We ran GGA-PBE on a thin film exposing the (10-11) face of Ga2La (around 9 angstroms thick, outermost gallium swapped out for silver) and found that its mean distance to the nearest neighbour is 2.780 Å, its height between the outermost atoms is 6.850 Å and its distance from a replaced site to the nearest atom of the rest of the film is 2.556 Å.
We ran GGA-PBE on a (100)-oriented surface of Al2As2GaP (Imm2) (8.0 Å slab) and found that its mean distance to the nearest neighbour is 2.394 Å, its distance between the film's outermost nuclei is 6.571 Å and its shortest distance between two atoms is 2.339 Å.
When a (010)-oriented surface of ordered Mg0.25Zn0.75O (Cm) (8.2 Å slab) is calculated with GGA-PBE, the mean distance to the nearest neighbour is 1.944 Å, the distance between the film's outermost nuclei is 6.625 Å and the shortest distance between two atoms is 1.883 Å.
We ran GGA-PBE on a (11-20)-oriented surface of CuInO2 (P3m1) (5.2 Å slab) and found that its mean distance to the nearest neighbour is 1.995 Å, its distance between the film's outermost nuclei is 3.710 Å and its shortest distance between two atoms is 1.900 Å.
We ran PBE+D3(BJ) on a two-dimensional crystal of MoReS4 (Pm) (2-layer-thick film) and found that its mean distance to the nearest neighbour is 2.386 Å, its height between the outermost atoms is 9.316 Å and its mean spacing of the layers is 6.025 Å.
When a thin film exposing the (11-20) face of ordered GaP0.5Sb0.5 (film thickness ~8 Å, {110}-oriented with respect to the parent cubic axes, Bi in place of the outermost Sb) is calculated with DFT-LDA, the mean distance to the nearest neighbour is 2.405 Å, the height between the outermost atoms is 7.374 Å and the distance from a replaced site to the nearest atom of the rest of the film is 2.660 Å.
When a (10-10)-oriented surface of PtSiV (P6_3/mmc) (14.6 Å slab) is calculated with GGA-PBEsol, the mean distance to the nearest neighbour is 2.399 Å, the distance between the film's outermost nuclei is 13.33 Å and the shortest distance between two atoms is 2.323 Å.
When a (100)-oriented surface of MnNaSb (P4/nmm) (6.5 Å slab) is calculated with GGA-PBEsol (remark: not the ground state), the mean distance to the nearest neighbour is 2.721 Å, the distance between the film's outermost nuclei is 4.411 Å and the shortest distance between two atoms is 2.559 Å.
We ran GGA-PBE on a (100)-oriented surface of ordered InP0.2As0.8 (I-4m2) (4.3 Å slab) and found that its mean distance to the nearest neighbour is 2.596 Å, its distance between the film's outermost nuclei is 2.925 Å and its shortest distance between two atoms is 2.511 Å.
When a (010)-oriented surface of ordered Ta0.5Nb0.5 (Cmmm) (9.3 Å slab) is calculated with GGA-PBEsol, the mean distance to the nearest neighbour is 2.751 Å, the distance between the film's outermost nuclei is 6.767 Å and the shortest distance between two atoms is 2.749 Å.
When the (110) surface of NiRu (P4/mmm) (5.4 Å film) is calculated with r2SCAN meta-GGA, the mean distance to the nearest neighbour is 2.513 Å, the distance between the film's outermost nuclei is 3.541 Å and the shortest distance between two atoms is 2.499 Å.
When a (11-20)-oriented surface of AlAs2In2Sb (P3m1) (6.5 Å slab) is calculated with GGA-PBEsol, the mean distance to the nearest neighbour is 2.575 Å, the distance between the film's outermost nuclei is 4.908 Å and the shortest distance between two atoms is 2.426 Å.
We ran GGA-PBEsol on a thin film exposing the (001) face of GeNi (around 12 angstroms thick, outermost germanium swapped out for aluminum) and found that its mean distance to the nearest neighbour is 2.320 Å, its height between the outermost atoms is 9.918 Å and its distance from a replaced site to the nearest atom of the rest of the film is 2.309 Å.
When a (0001)-oriented surface of ilmenite-type LiO3Ta (R-3) (19.3 Å slab) is calculated with GGA-PBE, the mean distance to the nearest neighbour is 1.956 Å, the distance between the film's outermost nuclei is 17.50 Å and the shortest distance between two atoms is 1.915 Å.
When a (11-20)-oriented surface of B4 MgSe (6.3 Å slab) is calculated with GGA-PBEsol, the mean distance to the nearest neighbour is 2.518 Å, the distance between the film's outermost nuclei is 4.489 Å and the shortest distance between two atoms is 2.495 Å.
We ran GGA-PBE on a two-dimensional crystal of MoS2Te2W and found that its mean distance to the nearest neighbour is 2.513 Å, its height between the outermost atoms is 3.885 Å, its lattice constant a is 3.358 Å, its lattice constant b is 5.748 Å, its mean distance from S to its 3 nearest neighbours is 2.416 Å and its mean distance from Te to its 3 nearest neighbours is 2.737 Å.
We ran PBE+D3(BJ) on a two-dimensional crystal of Al2CuS4 (R3m) (1 monolayer) and found that its mean distance to the nearest neighbour is 2.250 Å, its height between the outermost atoms is 9.127 Å and its lattice constant a is 3.537 Å.
When a (100)-oriented surface of LaSiY (I4/mmm) (8.9 Å slab) is calculated with GGA-PBEsol, the mean distance to the nearest neighbour is 2.980 Å, the distance between the film's outermost nuclei is 7.707 Å and the shortest distance between two atoms is 2.845 Å.
When a two-dimensional crystal of PtSSe (P2_1/m) (2-layer-thick film) is calculated with PBE+D3(BJ), the mean distance to the nearest neighbour is 2.434 Å, the height between the outermost atoms is 7.550 Å and the mean spacing of the layers is 4.915 Å.
We ran DFT-LDA on a (010)-oriented surface of GeSiW (Cmmm) (8.0 Å slab) and found that its mean distance to the nearest neighbour is 2.530 Å, its distance between the film's outermost nuclei is 7.089 Å and its shortest distance between two atoms is 2.408 Å.
We ran GGA-PBE on a thin film exposing the (11-20) face of ordered Hf0.5Zr0.5 (around 10 angstroms thick, outermost hafnium swapped out for iron) and found that its mean distance to the nearest neighbour is 2.742 Å, its height between the outermost atoms is 7.826 Å and its distance from a replaced site to the nearest atom of the rest of the film is 2.466 Å.
We ran GGA-PBEsol on a (11-20)-oriented surface of ordered Ga0.5Al0.5N (P3m1) (4.7 Å slab) and found that its mean distance to the nearest neighbour is 1.842 Å, its distance between the film's outermost nuclei is 3.240 Å and its shortest distance between two atoms is 1.801 Å.
When a two-dimensional crystal of BiSbSnTe4 (R3m) (2-layer-thick film) is calculated with rev-vdW-DF2, the mean distance to the nearest neighbour is 3.096 Å, the height between the outermost atoms is 25.17 Å and the mean spacing of the layers is 13.97 Å.
When a (11-20)-oriented surface of CdGeN2 (P3m1) (6.6 Å slab) is calculated with GGA-PBEsol, the mean distance to the nearest neighbour is 1.899 Å, the distance between the film's outermost nuclei is 5.623 Å and the shortest distance between two atoms is 1.744 Å.
When a two-dimensional crystal of Bi2SSeTe (R3m) (2-layer-thick film) is calculated with PBE+D3(BJ), the mean distance to the nearest neighbour is 2.941 Å, the height between the outermost atoms is 16.56 Å and the mean spacing of the layers is 9.616 Å.
When a (11-20)-oriented surface of ordered SnS0.2Se0.8 (R-3m) (6.3 Å slab) is calculated with GGA-PBEsol, the mean distance to the nearest neighbour is 2.730 Å, the distance between the film's outermost nuclei is 4.453 Å and the shortest distance between two atoms is 2.629 Å.
We ran DFT-LDA on the (010) surface of TiTaNbMo3 (Cmm2) (6.8 Å film) and found that its mean distance to the nearest neighbour is 2.675 Å, its distance between the film's outermost nuclei is 4.647 Å and its shortest distance between two atoms is 2.659 Å.
We ran GGA-PBEsol on a (100)-oriented surface of rutile-type CrO2 (6.6 Å slab) and found that its mean distance to the nearest neighbour is 1.820 Å, its distance between the film's outermost nuclei is 6.155 Å and its shortest distance between two atoms is 1.780 Å.
When a (0001)-oriented surface of GeSiTa (P3_212) (8.9 Å slab) is calculated with GGA-PBEsol, the mean distance to the nearest neighbour is 2.595 Å, the distance between the film's outermost nuclei is 7.048 Å and the shortest distance between two atoms is 2.524 Å.
We ran rVV10 on a two-dimensional crystal of CrSiTe3 (R-3) (3-layer-thick film) and found that its mean distance to the nearest neighbour is 2.558 Å, its height between the outermost atoms is 17.33 Å and its mean spacing of the layers is 6.925 Å.
When a (11-20)-oriented surface of WZ InP (10.4 Å slab) is calculated with r2SCAN meta-GGA, the mean distance to the nearest neighbour is 2.530 Å, the distance between the film's outermost nuclei is 8.718 Å and the shortest distance between two atoms is 2.491 Å.
We ran GGA-PBEsol on a (110)-oriented surface of Fe3Sn (Fm-3m) (4.2 Å slab) and found that its mean distance to the nearest neighbour is 2.455 Å, its distance between the film's outermost nuclei is 2.897 Å and its shortest distance between two atoms is 2.368 Å.